First-principles data

- tantalum nitride (P-6m2, No. 187), vacancy-mediated beryllium diffusion, N-site substitutional–vacancy pair, vacancy also on the N site: r²SCAN q_Bader(Be) at the transition state 0.90 e, μ(Be) at the transition state 0 μB, saddle-point relaxation volume 7.5 Å3, minimum Be-Ta distance at the transition state 2.19 Å